* ordered Ta0.5Nb0.5Mo [Pmmm]: DFT-PBE formation energy per atom -0.09 eV per atom
* SrYGaO4 [I4mm], at 8 GPa: HSE06@PBE (remark: doubtful: the pseudopotential, basis or grid may have caused an error) calculated electronic band gap 5.54 eV